DFT results

PBEsol run on amorphous SiO2 with a surface OH density of 4.1 nm⁻², band of the bend of CH bonded to two C and Hf (mixed with the C-C stretch of CH bonded to two C and Hf; the 3rd highest in wavenumber of 6 such; 2 modes per cell) at the reacting site before the step O-H* + (O)2Hf(C5H5)(NMe2)* → (O)3Hf(C5H5)* + HNMe2 (earlier: HfCp(NMe2)3 binds at O-H and loses NMe2 as HNMe2, then the grafted group loses NMe2 as HNMe2 to another O-H), 1.5 nm² surface cell (remark: such values missed their lab check in r2SCAN+rVV10; one small patch, and a learned potential made the glass) finished: ω_harm (intensity-weighted mean) = 1047 cm-1